Calculated properties

- a-Ta2O5 with an OH site density of 4.7 sites/nm², tetrakis(dimethylamido)hafnium adsorbed on a full inhibitor layer of butylphosphonic acid (bound by BuPO3H2 + OH* → PC4H10O3* + H2O; 4.7 per nm²), at a gas pressure of 10 Pa, in a 1.27 nm² simulation cell: transition-state theory on optB88-vdW//r²SCAN+rVV10 (remark: not checked against measurements; one patch of a glass that a learned potential made; the slab has a lower form; with estimated vibrations) log10 θ_mol,eq (fractional, non-reactive) at 250 °C -6.6
- β-Si3N4(0001) with 6.0 OH and 6.0 NH per nm², carrying the product of O-H* + MoOF4 → O-MoOF3* + HF, H2 adsorbed, at a gas pressure of 10 Pa, in a 1.50 nm² simulation cell: transition-state theory on rev-vdW-DF2//r²SCAN+rVV10 (remark: not checked against measurements; the precursor's own reaction is doubtful; the slab has a lower form) log10 θ_mol,eq (fractional, non-reactive) at 250 °C -8.1
- amorphous HfO2 with 6.7 OH per nm², (cyclopentadienyl)tris(dimethylamido)hafnium adsorbed on a full inhibitor layer of hexafluoroacetylacetone (enol) (bound by Hhfac + OH* → C5HO2F6* + H2O; 2.5 per nm²), 1.19 nm² cell, gas at 10 Pa: transition-state theory on r²SCAN+rVV10 (remark: not checked against measurements; one patch of a glass that a learned potential made; with estimated vibrations) log10 θ_mol,eq (fractional, non-reactive) at 250 °C -8.9
- amorphous SiO2 with 4.1 Si-CH3 groups/nm², MoCl5 adsorbed, at a gas pressure of 10 Pa, in a 1.45 nm² simulation cell: transition-state theory on r²SCAN+rVV10 (remark: not checked against measurements; one patch of a glass that a learned potential made; the slab may have a lower form) log10 θ_mol,eq (fractional, non-reactive) at 250 °C -8.6